First-principles data

r2SCAN gives SrCu2Sn (R-3m) a ratio of absorption cross-section to particle volume for a small sphere suspended in water at wavelengths of 400 to 700 nm of 27 μm²/μm³ and a ratio of absorption cross-section to particle volume for a small sphere suspended in water at wavelengths of 700 to 1350 nm of 4.4 μm²/μm³.